Calculated properties

[DFT (PBEsol)] a single Mn adatom on Au(111) (remark: the same calculation in r2SCAN+rVV10 missed its lab check on metal adatoms): E_b of the adatom relative to the free atom (negative = bound) = -3.041 eV
[hybrid DFT (HSE06)] V_Si near the nitrided SiO2/4H-SiC interface on the polar faces, 3.2 Å into the 4H-SiC from interface 1, the Si face, (0001), of 4H-SiC against nitrided SiO2, at a site bonded to 4 C (remark: one site in one model; shallow levels aren't counted; the defect moves or rebonds away from this site; its rebonding leaves an atom further out short of a bond; a broken-symmetry spin state): trap charge state in equilibrium with E_F at E_v of 4H-SiC = 2 e, stable charge state at the CBM of 4H-SiC = -3 e
[harmonic transition-state theory on RPBE//rev-vdW-DF2] reaction Rh(MeCp)(chd)* → Rh(cyclo[C(CH2)CHCHCHCH])(chd)* + H* on Rh(211) precovered with 11.2 H per nm², 1.78 nm² cell, chd: 1,3-cyclohexadiene (remark: an adsorbate's ring lies on the surface, and has nearly left its metal; the saddle has no imaginary mode on a rigid slab; may be too fast, as any rise to the separated fragments isn't counted; the reactant is unbound in this method, so this means little): base-10 logarithm of the forward reaction rate constant in s⁻¹ at 200 °C = 4.7, base-10 logarithm of the forward reaction rate constant in s⁻¹ at 300 °C = 6.0, base-10 logarithm of the forward reaction rate constant in s⁻¹ at 400 °C = 6.9
[r2SCAN+rVV10] NH2 on fluorinated bixbyite In2O3(111) (3.4 bridging F/nm²), associative (non-dissociative) adsorption at 0.56 nm⁻² (remark: not checked against measurements): E_slab+ads − E_slab − E_ads,free = -1.15 eV